First-principles data

Within r2SCAN + defect scattering theory, orthorhombic Al6Re [Cmcm] (remark: not checked against measurements; this defect holds the excess only above a site fraction of about 3e-08 at 400 °C; only the initial slope, as a whole at.% may add far less; may not be converged with the cell's size) is found to have a residual resistivity per at.% of excess Al (dilute limit, with Al on Re's site as the compensating defect) of 148 μΩ cm.

Within RPBE + defect scattering theory, cubic Al3Lu [Pm-3m] (remark: not checked against measurements; this defect holds the excess only above a site fraction of about 6e-03 at 400 °C) is found to have a residual resistivity per at.% of excess Al (dilute limit, with Al on Lu's site as the compensating defect) of 11.0 μΩ cm.

Al5Mo [R-3c] was studied in RPBE + defect scattering theory (remark: not checked against measurements), where its residual resistivity per at.% of excess Al (dilute limit, with Al on Mo's site as the compensating defect) equals 68.7 μΩ cm.

cubic OsAl [Pm-3m] was studied in r2SCAN + defect scattering theory (remark: not checked against measurements; spin-orbit coupling would change it), where its residual resistivity per at.% of excess Al (dilute limit, with Al on Os's site as the compensating defect) equals 7.68 μΩ cm.

tetragonal Al3Ta (tantalum trialuminide) [I4/mmm] (Al3Ti-type structure) was studied in RPBE + defect scattering theory (remark: not checked against measurements; only the initial slope, as a whole at.% may add far less; spin-orbit coupling would change it), where its residual resistivity per at.% of excess Al (dilute limit, with Ta vacancy as the compensating defect) equals 106 μΩ cm.

orthorhombic Al2Ti [Cmmm] (in the setting with a < b) was studied in r2SCAN + defect scattering theory (remark: not checked against measurements), where its residual resistivity per at.% of excess Al (dilute limit, with Al on Ti's site as the compensating defect) equals 38.4 μΩ cm.